| Compound | Space group | System | Theory | Result |
|---|---|---|---|---|
| tetragonal AgCeAs$_{2}$ | P4/nmm, no. 129 | neutral cerium vacancy, 32 atoms per supercell | PBEsol | density of states within about 0.4 eV of the Fermi level 1.816 states/eV per atom; largest spin moment on one atom 0.000 μB |
| La3Ag3In | P-1 | neutral La interstitial, 28-atom cell | HSE06 | density of states within about 0.4 eV of the Fermi level 0.747 states/eV per atom |
| monoclinic Pb$_{2}$Sn$_{2}$Zn$_{2}$Ba$_{3}$ | Cm, no. 8 | - | PET-OMAD-S (machine-learned potential) | volume 32.6 Å³ per atom |
| tetragonal ordered Y$_{2}$Ge$_{0.5}$Sn$_{0.5}$Se | I$\bar{4}$m2, no. 119 | neutral germanium vacancy, 32 atoms per supercell | r2SCAN | density of states within about 0.4 eV of the Fermi level 0.259 states/eV per atom |
| Sr2ZnPBi | Cmc21 | (110) surface, 8.5 Å film | r2SCAN | electron affinity 1.93 eV |
| orthorhombic Ga$_{2}$IrZr | Cmcm, no. 63 | - | PET-OMAD-S (machine-learned potential) | lowest optical phonon at the zone centre (negative if imaginary) 85.16 cm⁻¹ |
| hexagonal Ag$_{5}$Pt | P$\bar{6}$2m, no. 189 | - | PET-OMAD-S (machine-learned potential) | bulk modulus 131 GPa |
| tetragonal ZnAt$_{2}$ | I$\bar{4}$2d, no. 122 | neutral astatine-on-zinc antisite, 30 atoms per supercell | PBEsol | net spin moment of the cell 3 μB; largest spin moment on one atom 0.851 μB |
| monoclinic HgCd$_{2}$O$_{3}$ | Cc, no. 9 | - | rev-vdW-DF2 | formation energy -0.89 eV per atom |
| trigonal Zr$_{6}$N$_{6}$TeS$_{2}$ | P$\bar{3}$1m, no. 162 | - | HISS | electron effective mass 0.39 electron masses |
| rhombohedral Ag$_{3}$Rb$_{2}$CsP$_{2}$ | R$\bar{3}$m, no. 166 | - | PBEsol | shear modulus (Hill average) 11.78 GPa; Young's modulus (Hill average) 30.68 GPa; elastic constant C11 41.02 GPa; elastic constant C12 13.30 GPa; elastic constant C13 19.65 GPa; elastic constant C33 47.99 GPa |
| D019 Co$_{3}$W | P6$_{3}$/mmc, no. 194 | silver at the tungsten position, 1 out of 6 | r2SCAN | density of states within about 0.4 eV of the Fermi level 0.765 states/eV per atom; spin polarisation near the Fermi level -33.07 %; net spin moment of the cell 14.91 μB; largest spin moment on one atom 1.319 μB |